Q: What does r2SCAN+D3(BJ)+SOC give for the (100) surface of Cu₃SrGe₂ in #12 (7.1 Å slab)?
A: The work function is 3.71 eV.

Task: estimate the r²SCAN result for a 2D form of PtSeTe in #164 (thickness of 3 layers).
Answer: work function 5.19 eV